Simulation summary

* ZrSeS (P2_1/m): r2SCAN+rVV10 shifted to the HSE06 gap 589 nm refractive index for polarization 3° off the c-axis 3.74, refractive index at 589 nm nearly normal to the bc plane 4.47, b-axis refractive index at 589 nm 4.66
* CuAuIn2S4 (Fmm2): r2SCAN shifted to the HSE06 gap refractive index for 589 nm light polarised parallel to the a-axis 3.09, b-axis refractive index at 589 nm 2.70, index of refraction for c-polarized light (589 nm) 3.07
* GaOF (Pmmn): r2SCAN+rVV10 shifted to the HSE06 gap refractive index for 589 nm light polarised parallel to the a-axis 1.72, b-axis refractive index at 589 nm 1.73, index of refraction for c-polarized light (589 nm) 1.67
* Cd3MnBr8 (R-3m): r2SCAN+U+rVV10 shifted to the HSE06 gap ordinary refractive index at 589 nm 2.05, index of refraction for c-polarized light (589 nm) 2.00
* rubidium dichromate (Rb2Cr2O7) (P-1): r2SCAN shifted to the HSE06 gap principal refractive index at 589 nm (54° from b) 1.86, refractive index at 589 nm nearly normal to the ab plane 1.93, RI at 589 nm (vibration direction 34° from a) 1.99
* LiCr3O8 (C2/m): r2SCAN+U shifted to the HSE06 gap index of refraction for c-polarized light (589 nm) 2.35, refractive index at 589 nm nearly normal to the bc plane 2.40, principal refractive index at 589 nm (8° from b) 2.44
* Bi2CuTaO6 (P2_1/c): r2SCAN shifted to the HSE06 gap + spin-orbit coupling RI at 589 nm (vibration direction 23° from a) 2.59, b-axis refractive index at 589 nm 2.62, 589 nm refractive index for polarization 51° off the c-axis 2.74
* Rb2Cd2Te2Se (C2/m): r2SCAN+rVV10 shifted to the HSE06 gap 589 nm refractive index for polarization 14° off the c-axis 2.49, RI at 589 nm (vibration direction 18° from a) 2.65, b-axis refractive index at 589 nm 2.70
* Na2S2O6 (P-31m): r2SCAN shifted to the HSE06 gap ordinary refractive index at 589 nm 1.60, index of refraction for c-polarized light (589 nm) 1.61
* CaMg4V3O12 (Cc): r2SCAN+U shifted to the HSE06 gap refractive index at 589 nm nearly normal to the ab plane 1.95, b-axis refractive index at 589 nm 2.00, RI at 589 nm (vibration direction 4° from a) 2.00
* Y2O2(SeO4) (I4_1/acd): r2SCAN shifted to the HSE06 gap ordinary refractive index at 589 nm 1.92, index of refraction for c-polarized light (589 nm) 1.96
* rubidium acetylide (Rb2C2) (Pnma): r2SCAN shifted to the HSE06 gap refractive index for 589 nm light polarised parallel to the a-axis 1.78, b-axis refractive index at 589 nm 1.63, index of refraction for c-polarized light (589 nm) 1.67
* C3H10NO5P (P2_1/c): r2SCAN+rVV10 shifted to the HSE06 gap b-axis refractive index at 589 nm 1.53, refractive index at 589 nm nearly normal to the bc plane 1.55, 589 nm refractive index for polarization 6° off the c-axis 1.59
* Tl2CaPbO6 (R3): r2SCAN shifted to the HSE06 gap ordinary refractive index at 589 nm 2.75, index of refraction for c-polarized light (589 nm) 2.60
* C15H11I2MnN3 (C2/c): r2SCAN+rVV10 shifted to the HSE06 gap 589 nm refractive index for polarization 57° off the c-axis 1.68, b-axis refractive index at 589 nm 2.06, RI at 589 nm (vibration direction 19° from a) 2.08
* LiCdF3 (P6_322): r2SCAN shifted to the HSE06 gap ordinary refractive index at 589 nm 1.51, index of refraction for c-polarized light (589 nm) 1.50
* NaLiO2 (P6_3/mmc): r2SCAN shifted to the HSE06 gap ordinary refractive index at 589 nm 1.50, index of refraction for c-polarized light (589 nm) 1.76
* InTeF (P2_1/m): r2SCAN+rVV10 shifted to the HSE06 gap RI at 589 nm (vibration direction 11° from a) 2.41, 589 nm refractive index for polarization 32° off the c-axis 3.12, b-axis refractive index at 589 nm 3.38
* Mn2O3 (R-3): r2SCAN+U shifted to the HSE06 gap ordinary refractive index at 589 nm 3.02, index of refraction for c-polarized light (589 nm) 3.00 [experimental value: Mn2O3 (bixbyite, Ia-3): refractive index 2.45 (at 589 nm, mineral, cubic form stabilised by trace Fe); Mn2O3 (phase not stated): refractive index 2.33 (at 589 nm)]
* K2MnPo2 (Ibam): r2SCAN+rVV10 shifted to the HSE06 gap refractive index for 589 nm light polarised parallel to the a-axis 2.52, b-axis refractive index at 589 nm 2.54, index of refraction for c-polarized light (589 nm) 2.68
* IrWTe4 (Cm): r2SCAN+rVV10 shifted to the HSE06 gap RI at 589 nm (vibration direction 3° from a) 3.54, b-axis refractive index at 589 nm 4.14, refractive index at 589 nm nearly normal to the ab plane 4.50
* Rb2CoBr4 (Pnma): r2SCAN+U+rVV10 shifted to the HSE06 gap refractive index for 589 nm light polarised parallel to the a-axis 1.75, b-axis refractive index at 589 nm 1.75, index of refraction for c-polarized light (589 nm) 1.73
* SrZnMnSe3 (Cmcm): r2SCAN shifted to the HSE06 gap refractive index for 589 nm light polarised parallel to the a-axis 2.61, b-axis refractive index at 589 nm 2.56, index of refraction for c-polarized light (589 nm) 2.62
* Cu3(PO4)2 (P-1): r2SCAN shifted to the HSE06 gap principal refractive index at 589 nm (43° from b) 1.78, 589 nm refractive index for polarization 24° off the c-axis 1.87, RI at 589 nm (vibration direction 44° from a) 2.02